Simulation summary

Calculations on the (101̄0) facet of SnAg₃ (P6₃/mmc, hexagonal) (t_film = 10.3 Å) with GGA-PBEsol yield a surface energy per unit area of 0.8 J m⁻².
Calculations on the (101̄1) facet of Sn₄AgNi₂ (R3̄m, rhombohedral) (t_film = 10.9 Å) with PET-OMat-S (machine-learned potential) yield a surface energy per unit area of 0.7 J m⁻².
With PET-OMat-S (machine-learned potential), we obtain for the (110) surface of KNa2P (Fm-3m) (7.6 Å film) a surface energy per unit area of 0.4 J m⁻².
Calculations on the (100) facet of Al₂Ni₃ (Fdd2, orthorhombic) (t_film = 6.3 Å) with r²SCAN (remark: doubtful: the cells may differ in a second way, such as a distortion that only some of them made, so their differences needn't come from the stated change) yield a surface energy per unit area of 2.0 J m⁻².
Calculations on the (11-20) surface of Sc4Ag2ZnGa (R-3m) (7.1 Å film) with HSE06 (remark: doubtful: it includes the strain energy of another functional's geometry) yield a surface energy per unit area of 1.3 J m⁻².
Calculations on the (001) facet of PtIr (I4₁/amd, tetragonal) (t_film = 7.8 Å) with GGA-PBEsol yield a surface energy per unit area of 2.7 J m⁻².
With MACE-MPA-0 (machine-learned potential), we obtain for the (001) surface of Y5SnS4 (I4/m) (11.2 Å film) a surface energy per unit area of 0.5 J m⁻².
Calculations on the (010) facet of Ga₂RhMg₃ (Immm, orthorhombic) (t_film = 8.8 Å) with GGA-PBEsol yield a surface energy per unit area of 1.0 J m⁻².
Calculations on the (010) facet of Ga₃NP₂ (Imm2, orthorhombic) (t_film = 21.9 Å) with PBEsol+D3(BJ) (remark: doubtful: it includes the strain energy of another functional's geometry) yield a surface energy per unit area of 1.2 J m⁻².
With r²SCAN, we obtain for the (112̄0) facet of TaHfCN (P3m1, trigonal) (t_film = 9.3 Å) a surface energy per unit area of 3.2 J m⁻².
Calculations on the (100) facet of Mo₄W₅ (C2/m, monoclinic) (t_film = 9.4 Å) with GGA-PBEsol yield a surface energy per unit area of 4.1 J m⁻².
Calculations on the (11-20) surface of RuRhCoAl (P3m1) (4.1 Å film) with HSE06 (remark: doubtful: it includes the strain energy of another functional's geometry) yield a surface energy per unit area of 2.1 J m⁻².
With HSE06, we obtain for the (110) facet of Heusler InCu₂Y (t_film = 4.6 Å) (remark: doubtful: it includes the strain energy of another functional's geometry) a surface energy per unit area of 1.2 J m⁻².
With MS0, we obtain for the (100) surface of NbAuAl (I4mm) (8.9 Å film) (remark: doubtful: it includes the strain energy of another functional's geometry) a surface energy per unit area of 2.0 J m⁻².
With HSE06, we obtain for the (110) surface of ZnO (I4cm) (13.5 Å film) a surface energy per unit area of 1.0 J m⁻².
Calculations on the (010) facet of CdAg₂SiSeTe₃ (Cm, monoclinic) (t_film = 4.4 Å) with GGA-PBEsol yield a surface energy per unit area of 0.3 J m⁻².